Calculated properties

Formula; Space group; System; Method; Remark; Result
PtAg3; Pm-3m; substitutional Mg impurity at the Ag site (Mg_Ag), substituted fraction x = 1/24; r²SCAN; -; "lattice constant a 4.049 Å; ⟨dNN⟩ (dopant site, 12-fold coordination) 2.849 Å; change in cell volume per atom -0.165 %"
VPd2Au2; I4/mmm; neutral vacant Pd site (Va_Pd), 25-atom host supercell; HSEsol; -; density of states within about 0.4 eV of the Fermi energy 0.485 states/eV per atom
Ba2Ti2O5; P4/mmm; neutral vacant Ba site (Va_Ba) (8-fold site), 36-atom host supercell; SCAN+rVV10; -; density of states within about 0.4 eV of the Fermi energy 0.380 states/eV per atom
ordered In0.75Ga0.25As; Pm-3m; -; PBEsol; doubtful: the cell and its end members may not have kept one structure; InAs–GaAs mixing energy (Fm-3m endmembers as reference) 29.29 meV/atom